At the r²SCAN level, Ca2In3 (Fdd2) shows a bulk modulus B of 40 GPa.
According to r²SCAN, YRu4P3 (P4/mmm) has a bulk modulus B of 186 GPa.
According to r²SCAN, MnNiRhIn (F-43m) has a bulk modulus B of 159 GPa.
At the r²SCAN level, La2Ni3Ga (P63/mmc) shows a bulk modulus B of 85 GPa.
At the r²SCAN+rVV10 level, ordered SrTe0.5S0.5 (R-3m) shows a bulk modulus B of 44 GPa.
According to r²SCAN+rVV10, Hf2Zr3P2Te4 (R-3m) has a bulk modulus B of 62 GPa.
According to r²SCAN, La6ZnSi2 (Immm) has a bulk modulus B of 37 GPa.
At the r²SCAN level, Sc3Mn2RhGe3 (Amm2) shows a bulk modulus B of 107 GPa.
At the r²SCAN level, La2Ag2Zn (C2/m) shows a bulk modulus B of 54 GPa.
According to r²SCAN, Ag4AuIn (Cmmm) has a bulk modulus B of 103 GPa.
At the r²SCAN level, La2MgIr2Al (Ibam) shows a bulk modulus B of 81 GPa.
According to r²SCAN, Sr4InSi3 (Pmm2) has a bulk modulus B of 41 GPa.
At the r²SCAN level, MnAu5Zn6 (Immm) shows a bulk modulus B of 123 GPa.
At the r²SCAN level, YCuGa (C2/m) shows a bulk modulus B of 87 GPa.
According to r²SCAN, Hf2Ru12P7 (P-6) has a bulk modulus B of 261 GPa.
At the r²SCAN level, Ti3Ag4 (I4/mmm) shows a bulk modulus B of 125 GPa.